LDA run on S (Cmcm) (remark: doubtful: it relaxed to a cell whose proportions differ from the given one's by over 8%; without LO-TO splitting) finished: highest zone-center phonon frequency = 710 cm⁻¹ [experiment: S (orthorhombic (rhombic), Fddd): highest zone-centre phonon = 477 cm⁻¹ (100 K, Raman-active Ag internal mode, Raman scattering)]